[GGA-PBEsol] OH/H-terminated Si(100)-(2×1) (one of each per dimer, all OH on the same side of the dimer row), band of the antisymmetric deformation of CH3 bonded to C (mixed with the scissor of CH2 bonded to C and N; antisymmetric deformation of CH3 bonded to N; 7 modes per cell) at the reacting site after the step O-H* + Hf(NEtMe)4 → O-Hf(NEtMe)3* + HNEtMe, 1.2 nm² surface cell (remark: not checked against measurements; the product may have lower forms): out-of-plane IR intensity per cell = 15 km/mol
[GGA-PBEsol] a-SiO2 (4.1 OH/nm²), band of the bend of OH bonded to Si (one mode per cell) at the reacting site after the step O-H* + SiPh(OMe)3 → O-SiPh(OMe)2* + MeOH, 1.5 nm² surface cell (remark: not checked against measurements; one small patch, and a learned potential made the glass; the product may have lower forms): out-of-plane IR intensity per cell = 32 km/mol